Simulation summary

Q: What does r2SCAN give for the V4W5 (001) surface (space group No. 12) (13.0 Å film)?
A: The surface energy is 3.8 J m⁻².

Task: estimate the HSE06 result for the RbBiF6 (11-20) surface (space group No. 148) (15.7 Å film) (remark: doubtful: it includes the strain energy of another functional's geometry).
Answer: surface energy 0.1 J m⁻²

Task: estimate the r2SCAN result for the (11-20) surface of Sc4SnBiN2 (space group P-6m2) (6.6 Å film).
Answer: surface energy 1.2 J m⁻²

Q: What does PBEsol give for the La6AgIn5 (010) surface (space group No. 65) (8.2 Å film)?
A: The surface energy is 0.9 J m⁻².